TiTaAgAl5 (P4/mmm); SevenNet-l3i5 (machine-learned potential); VRH shear modulus G 30.30 GPa; Hill-averaged Young's modulus 83.87 GPa; c11 153.2 GPa; c12 134.1 GPa; c13 85.84 GPa; c33 168.6 GPa
CdSrBiAsO6 (R3); GGA-PBEsol; VRH shear modulus G 57.50 GPa; Hill-averaged Young's modulus 151.5 GPa; c11 242.1 GPa; c12 107.6 GPa; c13 87.44 GPa
GaAl2PSb2 (P3m1); GGA-PBEsol; VRH shear modulus G 29.97 GPa; Hill-averaged Young's modulus 76.79 GPa; c11 98.49 GPa; c12 39.32 GPa; c13 32.66 GPa; c33 120.5 GPa
Ba2Pd2Si3Ge3 (C2); PET-OMat-S (machine-learned potential); VRH shear modulus G 35.94 GPa; Hill-averaged Young's modulus 91.88 GPa; highest Γ-point phonon frequency of the simulation cell 279.2 cm^-1; ΔE_mix vs. I4mm BaPdSi3 and I4mm BaPdGe3 12.55 meV atom⁻¹; Poisson's ratio (Voigt–Reuss–Hill average) 0.278; longitudinal wave speed c_L in a polycrystal 4.352 km/s
Cd2Cu5O7 (R3m); MACE-MPA-0 (machine-learned potential); VRH shear modulus G 14.37 GPa; Hill-averaged Young's modulus 41.36 GPa; c11 144.6 GPa; c12 99.88 GPa; c13 87.95 GPa; c33 174.1 GPa
SrYAgSe3 (C2/m); PET-MAD-S 1.6 (machine-learned potential); VRH shear modulus G 23.21 GPa; Hill-averaged Young's modulus 60.52 GPa; Poisson's ratio (Voigt–Reuss–Hill average) 0.304; longitudinal wave speed c_L in a polycrystal 3.879 km/s; transverse sound velocity v_t of the polycrystalline aggregate 2.059 km/s; Θ_D (elastic) 230.2 K
BeHg3S2Se2 (Fmm2); optPBE-vdW; VRH shear modulus G 17.95 GPa; Hill-averaged Young's modulus 48.15 GPa; highest Γ-point phonon frequency of the simulation cell 516.4 cm^-1; ΔE_mix vs. P-4m2 Be2SSe and P-4m2 Hg2SSe 22.39 meV atom⁻¹; Poisson's ratio (Voigt–Reuss–Hill average) 0.341; longitudinal wave speed c_L in a polycrystal 3.297 km/s
ScInW2O8 (P-3m1); GGA-PBEsol; VRH shear modulus G 17.40 GPa; Hill-averaged Young's modulus 45.15 GPa; c11 90.14 GPa; c12 44.24 GPa; c13 18.50 GPa
Pb3CdSeTe3 (Amm2); GFN1-xTB (tight binding) (remark: doubtful: it relaxed to a cell whose proportions differ from the given one's by over 8%); VRH shear modulus G 30.29 GPa; Hill-averaged Young's modulus 79.96 GPa; Poisson's ratio (Voigt–Reuss–Hill average) 0.320; longitudinal wave speed c_L in a polycrystal 3.648 km/s; transverse sound velocity v_t of the polycrystalline aggregate 1.878 km/s; Θ_D (elastic) 204.0 K
In3BiTa4O16 (P1); GGA-PBEsol; VRH shear modulus G 61.50 GPa; Hill-averaged Young's modulus 162.6 GPa; highest Γ-point phonon frequency of the simulation cell 849.0 cm^-1; Poisson's ratio (Voigt–Reuss–Hill average) 0.322; longitudinal wave speed c_L in a polycrystal 5.235 km/s; transverse sound velocity v_t of the polycrystalline aggregate 2.685 km/s
BeInAlTeSe3 (P1); GGA-PBEsol; VRH shear modulus G 23.32 GPa; Hill-averaged Young's modulus 59.00 GPa; highest Γ-point phonon frequency of the simulation cell 478.9 cm^-1; ΔE_mix vs. I-4 BeInAlSe4 and I-4 BeInAlTe4 10.20 meV atom⁻¹; Poisson's ratio (Voigt–Reuss–Hill average) 0.265; longitudinal wave speed c_L in a polycrystal 3.880 km/s
Ag2InO4 (I4_1/a); SevenNet-0 (machine-learned potential); VRH shear modulus G 39.81 GPa; Hill-averaged Young's modulus 107.4 GPa; c11 184.9 GPa; c12 87.34 GPa; c13 82.37 GPa; c33 195.7 GPa